Simulation summary

(001)-oriented orthorhombic AgAs2KSe6Zn2 surface (I222, #23) by r²SCAN (remark: may be polar) -> surface formation energy 0.41 J/m2